First-principles data

SrCa2F6 (P-31m) by LDA → average volume per atom 15.7 A^3/atom
La2Lu2PSbBi2 (P2/m) by r2SCAN → average volume per atom 30.7 A^3/atom
monoclinic Sc$_4$GeSe$_2$Te (P2/m) by HSE06 → average volume per atom 21.7 A^3/atom
monoclinic InCu$_2$Bi (Pm), at 8 GPa by r2SCAN → average volume per atom 17.7 A^3/atom
hexagonal TiMoInC (P6$_3$mc) by r2SCAN → average volume per atom 14.7 A^3/atom
PbSi5C6 (C222) by PBEsol → average volume per atom 11.4 A^3/atom
cubic YRhTe (F-43m), -2.4% isotropic strain within the (111) plane by PBEsol → average volume per atom 21.8 A^3/atom
triclinic ordered Cu$_2$ZnSi$_{0.5}$Ge$_{0.5}$Se$_{2.5}$S$_{1.5}$ (P1) by HSE06 → average volume per atom 20.6 A^3/atom